## CaMnF5 (space group C2/c)
PBE results
enthalpy of formation: -3.03 eV/atom

## CsLu2BiSe6 (space group Cm)
HSE06+D3 results
magnetic moment per atom: 0.00 μB per atom

## HeFe2F6 (space group Fm-3m)
r2SCAN+U fit to orders results
magnon bandwidth from energy mapping: 67 meV
Curie–Weiss temperature Θ_CW from exchange parameters fitted to magnetic orderings: -712 K
spin-wave velocity v_sw from exchange constants fitted to different magnetic orders: 22.4 km/s
Néel temperature in the mean-field approximation from a fit to the energies of magnetic configurations: 654 K

## SrS3 (space group Aea2)
PBE results
density ρ: 2.96 g/cc
energy relative to competing phases: 56 meV per atom
E_coh per atom: 3.72 eV/atom

## BaBi2Te4 (space group I-42d)
r2SCAN+rVV10 results
magnetic moment per atom: 0.00 μB per atom

## TiAuIn (space group Cmcm)
r2SCAN results
V/N: 18.8 Å^3/atom

## CaVO2 (space group R-3m)
r2SCAN+U results
enthalpy of formation: -2.71 eV/atom

## Fr4HgSb2 (space group R-3m)
r2SCAN+rVV10 results
magnetic moment per atom: 0.00 μB per atom